First-principles data

formula, space group, system, functional, DOS near E_F (about ±0.4 eV) [states/eV per atom], E_strained − E_unstrained [meV atom⁻¹], mean in-plane normal stress in the tension-positive convention [GPa]
Ta10Ge5Si, "Fmm2, #42", ε_biax = +1.2% in the (001) plane, DFT (PBEsol), 0.382, 5.433, 4.521